DFT results

Calculations on the Bi₃SbS₆(100) surface [Cmc2₁] (slab thickness = 10.9 Å) with DFT (r2SCAN) (remark: doubtful: the cells may differ in a second way, such as a distortion that only some of them made, so their differences needn't come from the stated change) yield an electron affinity of 3.44 eV.
Calculations on Ca₂BiF [P4/nmm] with SevenNet-0 (machine-learned potential) yield a cell volume per atom of 25.3 Å^3/atom.
With DFT (r2SCAN), we obtain for the CoAlF₆(10-10) surface [R-3] (slab thickness = 7.2 Å) an average nearest-neighbor distance ⟨dNN⟩ of 1.745 angstrom, a separation of the film's two opposite outermost atomic planes of 8.136 angstrom and a shortest nearest-neighbor distance of 1.626 angstrom.
Calculations on the Tl₃SeF(010) surface [P2₁/m] (slab thickness = 8.4 Å) with DFT (PBEsol) yield a surface energy σ of 0.15 J m-2.
With hybrid DFT (HSE06), we obtain for Ag on the Ir site (Ag(Ir)) in Ca₃Ir₄Si₄ [I-42m] (1 out of 12) an energy of substitution of 1.89 eV.
Calculations on a sheet of Ti₂SiAsTe₂ with DFT (r2SCAN) yield a DOS near EF (about ±0.4 eV) of 0.326 states/eV per atom.
With DFT (PBEsol), we obtain for Na₂CoF₂Cl₂ [C2/m] a largest single-site spin moment (m_max) of 2.537 μB.
With DFT (r2SCAN), we obtain for Cu substituting for Fe in WFeCo2 [P4/mmm] (1 in 8) a DOS near EF (about ±0.4 eV) of 0.758 states/eV per atom.
With r²SCAN+rVV10, we obtain for Be on the Te site (Be(Te)) in γ-tellurium(IV) oxide (1 out of 8) (remark: doubtful: it includes the strain energy of another functional's geometry) an energy of substitution of -1.61 eV.
With DFT (LDA), we obtain for NaLiBe₂Sb₂ [P4mm] (remark: doubtful: it includes the strain energy of another functional's geometry) a NaBeSb–LiBeSb mixing energy (P4/nmm endmembers as reference) of 21.54 meV atom⁻¹.
With r²SCAN+rVV10, we obtain for a sheet of InSbS₄ [P2/m] (number of layers: 3) an ionization energy of 6.60 eV.
Calculations on the Sr₂O₅I(100) surface [C2] (slab thickness = 13.6 Å) with vdW-DF-cx (remark: doubtful: the cells may differ in a second way, such as a distortion that only some of them made, so their differences needn't come from the stated change) yield a DOS near EF (about ±0.2 eV) of 0.418 states/eV per atom.
Calculations on Y3Pt2Ni [P21/m] with DFT (PBEsol) (remark: without LO-TO splitting) yield a highest optical phonon frequency at Γ of 182 cm⁻¹.
Calculations on a neutral vacant Al site (Va(Al)) (next to 3 As and 1 P) in In₂Al₃PAs₄ [R3m] (40-atom supercell) with DFT (r2SCAN) yield an average outward displacement of the defect's nearest neighbors of -0.019 angstrom and a maximum atomic displacement in the host lattice of 0.092 angstrom.
Calculations on VPt [P4/mmm] with hybrid DFT (HSE06) yield a DOS near EF (about ±0.2 eV) of 0.432 states/eV per atom and an avg. Fermi velocity vF of 6.840 10⁵ m/s.
Calculations on Co on the Fe site (Co(Fe)) in FePt₂Ni [P4/mmm] (1 out of 8) with BEEF-vdW (remark: doubtful: it includes the strain energy of another functional's geometry) yield an energy of substitution of 0.56 eV.
Calculations on the (10-10) surface of ScRhAs [P-62m] (22.7 Å film) with DFT (PBEsol) yield a WF of 3.55 eV.
With optB88-vdW, we obtain for the Sc₃IrGa₅(10-10) surface [P-62m] (slab thickness = 22.8 Å) a DOS near EF (about ±0.2 eV) of 0.496 states/eV per atom.
With TASK, we obtain for a neutral F interstitial in Mg5VO6 [C2/m] (36-atom cell) a total spin moment per cell of 8.015 μB and a largest single-site spin moment (m_max) of 2.712 μB.
With DFT (r2SCAN), we obtain for NiAg₃Cu₂Al₈ [Pm] (remark: doubtful: it includes the strain energy of another functional's geometry) an Ag₂CuAl₄–Ni₂CuAl₄ mixing energy (R3m endmembers as reference) of 13.85 meV atom⁻¹.
Calculations on Ni3Sn-type Ti₃In with v2-sregTM yield a DOS near EF (about ±0.4 eV) of 1.222 states/eV per atom.
Calculations on a neutral vacant Ga site (Va(Ga)) (5-fold site) in Y₄FeGa₁₂ [Im-3m] (34-atom supercell) with DFT (r2SCAN) (remark: doubtful) yield a total spin moment per cell of 4.661 μB.
With optB86b-vdW, we obtain for the CaScB₄(11-20) surface [P6/mmm] (slab thickness = 9.5 Å) (remark: doubtful: it includes the strain energy of another functional's geometry) a surface energy σ of 2.28 J m-2.
With PET-OMat-S (machine-learned potential), we obtain for Sr₂GeAsSb [P-1] a softest optical mode frequency at q = 0 (negative if unstable) of 36.73 cm⁻¹.